Calculated properties

detailed balance with unit sticking on RPBE//rev-vdW-DF2 run on SiH3CH2CHCH2 on the Si-terminated PtSi(011) surface (axes b < a < c) (remark: the same calculation in rev-vdW-DF2 missed its lab check on binding energies) finished: log10 of the desorption rate constant in s⁻¹ (200 °C) = 10.5, log10 of the desorption rate constant in s⁻¹ (300 °C) = 11.8, log10 of the desorption rate constant in s⁻¹ (400 °C) = 12.8
ωB97M-V//PBE0-D3(BJ) run on gaseous NiCl2(C2H4) finished: energy of the broken-symmetry singlet relative to the triplet = 44.6 kJ/mol
transition-state theory on HSE06-D3(BJ)//r²SCAN+rVV10 run on Si(100)-(2×1):H with one H per dimer atom, reaction SiH4 → SiH3* + H* (opening one of the surface's Si-Si bonds), in-plane cell area 1.18 nm², pressure of the gas 10 Pa (remark: r2SCAN+rVV10 missed its lab check on sticking probabilities) finished: log10 of the net rate per site in s⁻¹, ignoring competing reactions (150 °C) = -21.8, log10 of the net rate per site in s⁻¹, ignoring competing reactions (250 °C) = -17.1, log10 of the net rate per site in s⁻¹, ignoring competing reactions (350 °C) = -13.9, log10 of the net rate per site in s⁻¹, ignoring competing reactions (450 °C) = -11.6
transition-state theory on rev-vdW-DF2//r²SCAN+rVV10 run on Cu2O(100) with 5.6 bridging OH per nm² (a model of copper's native oxide), H2O adsorbed on a full inhibitor layer of 3-hexyne (bound by hexyne + H* → C6H11*; 2.8 per nm²), 1.43 nm² cell (remark: r2SCAN+rVV10 missed its lab check on layers' densities and losses) finished: Arrhenius activation energy of molecular desorption (250 °C) = 0.38 eV, log10 of the rate constant of molecular desorption in s⁻¹ (150 °C) = 11.4, log10 of the rate constant of molecular desorption in s⁻¹ (250 °C) = 12.3, log10 of the rate constant of molecular desorption in s⁻¹ (350 °C) = 12.9
scalar-relativistic MP2 run on free pair of neutral nickel and arsenic atoms, head-on approach along the lowest potential curve found, at the stated c.m. energy (remark: not checked against measurements; far from CCSD(T), as second order isn't enough) finished: distance of closest approach (at 1 eV) = 1.563 Å, distance of closest approach (at 3 eV) = 1.511 Å, distance of closest approach (at 10 eV) = 1.391 Å, distance of closest approach (at 30 eV) = 1.215 Å
scalar-relativistic r²SCAN run on free pair of neutral aluminum and lanthanum atoms, unrestricted formalism, lowest electronic state obtained finished: expectation value of S² (2 Å apart) = 0.00, expectation value of S² (2.2 Å apart) = 0.00, expectation value of S² (2.4 Å apart) = 6.01
RPBE//rev-vdW-DF2 run on surface-bound SiCl on the (111) facet of platinum, 1.29 nm² of surface per periodic cell finished: mean formation energy per adsorbate (0.8 per nm², against SiH4(g), HCl(g) and H2(g)) = -2.66 eV, mean formation energy per adsorbate (3.1 per nm², against SiH4(g), HCl(g) and H2(g)) = -2.51 eV, mean formation energy per adsorbate (6.2 per nm², against SiH4(g), HCl(g) and H2(g)) = -2.33 eV, mean formation energy per adsorbate (7.0 per nm², against SiH4(g), HCl(g) and H2(g)) = -2.23 eV
a mean-field microkinetic model on r²SCAN+rVV10//rev-vdW-DF2 (worse than guessing on published processes) run on thermal ALD of Ru on Ru(0001) from Ru(acac)3, then H2O, doses: 10 Pa for 2 s then 100 Pa for 10 s, with 5 s purges, acac: acetylacetonate (remark: this model missed its lab check; the model has no sink for the precursor's carbon, so any that stays limits growth; self-limited growth) finished: net Ru growth per cycle (300 °C) = 1.1 atoms/nm², net Ru growth per cycle (400 °C) = 1.6 atoms/nm²
r²SCAN+rVV10 run on PH3 precursor or reactant on an unpassivated α-Al2O3(0001) surface, molecular adsorption, coverage 0.73 nm⁻² finished: deformation energy of the surface = 0.20 eV, deformation energy of the adsorbate = 0.08 eV, interaction energy of the deformed adsorbate and surface = -1.24 eV, nonlocal dispersion term of the adsorption energy = -0.14 eV, zero-point energy change on adsorption = 0.08 eV, highest harmonic wavenumber of the adsorbate = 2483 cm-1
a collision-limit estimate on r²SCAN-D4//PBE0-D3(BJ) run on gas-phase reaction B(OSiMe3)3 → B(OSiMe3)2 + OSiMe3 (remark: not checked against measurements) finished: log10 of an upper bound on the high-pressure rate constant in s⁻¹ (200 °C) = -43.8, log10 of an upper bound on the high-pressure rate constant in s⁻¹ (300 °C) = -32.3, log10 of an upper bound on the high-pressure rate constant in s⁻¹ (400 °C) = -24.3
DD-r²SCAN run on 4H-SiC, H in an interstitial position (H_i), most stable configuration of each charge state (remark: not checked against measurements) finished: relaxation volume (charge -1, Fermi level at the valence band top) = 2.6 Å³, relaxation volume (charge -1, Fermi level at the conduction band bottom) = 2.2 Å³, slope of the formation energy with tensile biaxial strain in the (001) plane (charge -1, Fermi level at the valence band top) = -32 meV/%, slope of the formation energy with tensile strain under uniaxial stress along [100] (charge -1, Fermi level at the valence band top) = -13 meV/%
r²SCAN-D4/SMD//B3LYP-D4 run on Ti–O bond cleavage in Ti(OH)2F-OTi(OH)3 (a cluster model of TiO2) by HF in aqueous solution, 3 additional explicit water molecules, 1 M etchant, pathway in which the metal first binds the incoming group (remark: this method missed its lab check; the change with temperature is unreliable; the metal has fewer neighbors than in many solids, so may react far more easily than its film; the metal may hold too few waters; ωB97M-V's barriers on metals are below measured ones; forms with a further bridge, which can be much lower, were left out) finished: log10 of the Eyring rate per bond in s⁻¹ (80 °C, 1 mol/L of etchant) = 5.8
r2SCAN run on RbAu4In2 (I4/mcm, tetragonal), geometry optimized at the r²SCAN level finished: product ρλ of resistivity and mean free path (constant mean free path, along a) = 28.2 ×10⁻¹⁶ Ω m², product ρλ of resistivity and mean free path (constant mean free path, along c) = 11.8 ×10⁻¹⁶ Ω m², product ρλ of resistivity and mean free path (constant mean free path, from the conductivity's mean over directions) = 19.3 ×10⁻¹⁶ Ω m²
r²SCAN+rVV10 run on glassy As2Se3, reaction As-As + H2O → As-OH + H-As of one molecule with one As-As bond, average of 3 typical bonds (remark: this method missed its lab check on reaction energies; a learned potential made the glass; many such bonds gave no path; at some sites the attacked bond doesn't fully break) finished: reaction energy (from the free gas and the empty glass, negative if favourable) = 0.90 eV
HSE06 run on substitutional fluorine impurity (F_O) in low-density (5.53 g cm⁻³) amorphous InGaZnO4, former O site (4 × In, originally 2.13, 2.16, 2.22, 2.34 Å), E_F at CB edge, vs. 1/2 F2 and 1/2 O2 (remark: a learned potential made the glass; not checked against measurements; one site in one model; the ion has left its site, so it's more like an interstitial near a neutral vacancy; includes a lasting rearrangement of the glass) finished: formation energy (charge -1) = -0.51 eV
r2SCAN run on alpha-Si3N4, Ag atom occupying a Si lattice site (Ag_Si), 6c Wyckoff site, 4 N neighbors, mean distance 1.74 Å finished: distance from the Ag atom to its nearest neighbour, N (charge -2) = 2.04 Å, displacement of the Ag atom from the lattice site (charge -2) = 0.25 Å, distance from the Ag atom to its nearest neighbour, N (charge -3) = 2.08 Å, displacement of the Ag atom from the lattice site (charge -3) = 0.69 Å
transition-state theory on HSE06-D3(BJ)//r²SCAN+rVV10 run on methylated amorphous SiO2 (a model of SiOCH), with 2.8 Si-CH3 and 1.4 OH per nm², carrying the product of C-H* + RuO4 → C-(RuO4·H)*, reaction RuO2(OH)(μ-O)* + H2 → RuHO2(μ-O)* + H2O, 1.45 nm² cell, gas at 10 Pa (remark: not checked against measurements; one patch of a glass that a learned potential made; the slab may have a lower form; with estimated vibrations) finished: log10 of the net rate per site in s⁻¹, ignoring competing reactions (150 °C) = -13.0, log10 of the net rate per site in s⁻¹, ignoring competing reactions (250 °C) = -10.0, log10 of the net rate per site in s⁻¹, ignoring competing reactions (350 °C) = -8.0, log10 of the net rate per site in s⁻¹, ignoring competing reactions (450 °C) = -6.5
r²SCAN ΔSCF on r²SCAN+rVV10 geometries run on bare (110)-oriented tungsten surface, C atom (in C8H10O2Ru; bonded to O and Ru, and to 3 W of the surface) of the adsorbed product of the step Ru(dmbd)(CO)3 → Ru(dmbd)(CO)2* + CO* (dmbd = 2,3-dimethylbutadiene), adsorbed at a surface density of 0.88 × 10¹⁴ per cm² (remark: not checked against measurements; the product may have lower forms) finished: core-level C 1s binding-energy shift (relative to C bonded to O and Ru in gaseous Ru(dmbd)(CO)3, after adding the adsorbate-free surface's work function) = -3.57 eV, initial-state part of the C 1s shift (relative to C bonded to O and Ru in gaseous Ru(dmbd)(CO)3, after adding the adsorbate-free surface's work function) = -0.15 eV, final-state (screening) part of the C 1s shift (relative to C bonded to O and Ru in gaseous Ru(dmbd)(CO)3, after adding the adsorbate-free surface's work function) = -3.42 eV
HSE06 run on tetragonal (P42/nmc) ZrO2 with Si on 6.25% of the cation sites and uncompensated vacancies on 1.56% of the O sites, stress-free, one quasi-random Zr30Si2O63 cell (remark: not checked against measurements; the tetragonal cell is distorted, and is tetragonal only on average) finished: mean optical permittivity = 4.77
PBE0-D3(BJ) run on gas-phase reaction Ti(OMe)3(OtBu) → Ti(OMe)2(OtBu) + OMe finished: Ti-O distance to the leaving ligand in the reactant = 1.795 Å, total Wiberg-Mayer bond order to the leaving ligand = 0.95, relaxed force constant of the bond that breaks = 335 N/m, Bader charge on the leaving ligand in the reactant = -0.59 e, electronic dissociation energy to unrelaxed fragments = 446 kJ/mol
r²SCAN on HSE06 geometries run on monoclinic ZrO2 (P21/c), interstitial N, charge +2, spin 1/2, about C1 symmetry, nucleus: Zr with 7 O at 2.03 to 2.28 Å, 2.96 Å from the atom with the most spin (remark: the isotropic part lacks core polarization; in a test radical the isotropic part was over 25% off the all-electron value) finished: axial ⁹¹Zr hyperfine coupling b (A∥ = a + 2b) = -1.94 MHz
PBE0-D3(BJ) run on gas-phase reaction CuCp(NMe3) → CuCp + NMe3 (remark: this method missed its lab check) finished: bond dissociation enthalpy at 298 K = 147.2 kJ/mol, reaction entropy at 298 K and 1 bar = 136 J/(mol K)
r2SCAN run on a regular Al-O bond near the interface of amorphous Al2O3 on amorphous In3GaZn2O8, 0.0 Å into the amorphous Al2O3 from interface 1, total charge 0, reaction: among the atoms of Al-O + H2, a step that breaks In-O, In-O, Zn-O, O-Al, O-Al, Al-O and H-H and forms Ga-H, Ga-O, In-H, Zn-O, Zn-O, O-Al, O-H and Al-O (remark: one path at one site in one model; a more direct path may be much lower; may include a change elsewhere in the stack; only H's modes are counted, with one too many at the saddle; not checked against measurements) finished: zero-point correction to the forward barrier (with hydrogen) = 0.072 eV, zero-point correction to the forward barrier (with deuterium) = 0.051 eV, zero-point correction to the reverse barrier (with hydrogen) = 0.007 eV, zero-point correction to the reverse barrier (with deuterium) = 0.005 eV, zero-point correction to the reaction energy (with hydrogen) = 0.065 eV, zero-point correction to the reaction energy (with deuterium) = 0.046 eV
transition-state theory on optB88-vdW//r²SCAN+rVV10 run on Cu (111), bare, reaction [C6H5S]* + RuO4 → [C6H5S]ORuO3* at a full inhibitor layer of benzenethiol (bound by PhSH → C6H5S* + ½ H2; 5.4 per nm²), less one molecule per cell,, in-plane cell area 1.48 nm², pressure of the gas 10 Pa (remark: not checked against measurements; from a constrained structure, not a true saddle; the adsorbed precursor is ionized, so this holds only at about one per cell; the rate leaves out the wait in a deeper state, so may be far too fast; the top may be a constrained point on the way into the layer; with estimated vibrations) finished: log10 of the rate constant of the reaction from the adsorbed state in s⁻¹ (250 °C) = 3.2
HSE06 (partly with r²SCAN force constants) + T-matrix and Boltzmann transport run on zinc-blende AlAs (F-43m), interstitial Cu, charge +1, no free-carrier scattering, 1e20 defects/cm³ (remark: the same calculation in r2SCAN missed its lab check on dopants that give free carriers; the defect's scattering is probably a little low) finished: mean phonon-defect scattering rate from the force-constant change alone (0.5 THz) = 0.0020 ns⁻¹, mean phonon-defect scattering rate from the force-constant change alone (1 THz) = 0.042 ns⁻¹, mean phonon-defect scattering rate from the force-constant change alone (1.5 THz) = 0.37 ns⁻¹, mean phonon-defect scattering rate from the force-constant change alone (2 THz) = 4.3 ns⁻¹, mean phonon-defect scattering rate from the force-constant change alone (3 THz) = 38 ns⁻¹, mean phonon-defect scattering rate from the force-constant change alone (4 THz) = 33 ns⁻¹
BEEF-vdW on rev-vdW-DF2 geometries run on bare (0001)-oriented cobalt surface, ordered monolayer of the carboxylic acid C13H26O2 (R-COOH → RCOO* + ½ H2, R = dodecyl), grafting density 4.76 molecules/nm², 1 per simulation cell (remark: not checked against measurements; uncertain by about 0.2 μB) finished: change in the ferromagnetic slab's spin moment on coating = 0.0 μB per molecule
r²SCAN+rVV10 run on O vacancy near the interface of amorphous SiO2 on one-layer MoS2, 2.5 Å into the amorphous SiO2 from interface 1, total charge 0, reaction: Si-Si + HF → Si-F + H-Si (remark: one path at one site in one model; not checked against measurements) finished: energy of the initial state relative to the neutral site alone and HF in the gas = -0.51 eV, energy of the transition state relative to the neutral site alone and HF in the gas = 0.45 eV, energy of the final state relative to the neutral site alone and HF in the gas = -3.26 eV
TASK run on a C dangling bond (backed by three Si) with added F near the interface of SiO2 on the polar faces of 4H-SiC (model 3), 0.9 Å into the 4H-SiC from interface 2, the C face, (000-1), of 4H-SiC against SiO2 (remark: one site in one model; a metastable level in HSE06; a lower structure may be missing; a nearby site is lower; a lower state of another sort isn't counted; includes a wider rearrangement of the stack; the same calculation in HSE06 missed its lab check) finished: transition level above valence band of 4H-SiC (-1/-2) = 2.31 eV
r2SCAN run on ScRu3C (Pm-3m, cubic) (remark: not checked against measurements) finished: Fermi surface area summed over both spins = 23.4 Å⁻², mean Fermi velocity = 5.06 ×10⁵ m/s, density of states at the Fermi level = 0.446 states/(eV atom)
CCSD(T)//ωB97X-D3(BJ) run on reaction WOF(g) + e⁻ → WF⁺(g) + O(g) + 2e⁻ (remark: not checked against measurements) finished: thermochemical threshold energy at 0 K = 15.80 eV
r²SCAN-D4//ωB97X-D3(BJ) run on fragmentation of gaseous Al(O2CH) into Al⁻ and O2CH upon electron attachment (remark: not checked against measurements) finished: thermochemical threshold energy at 0 K = 4.45 eV
r²SCAN+rVV10 run on one Pb atom on free-standing graphene with a trivacancy, where it lands, in a periodic sheet of 69 atoms finished: work function (on the atom's side) = 3.87 eV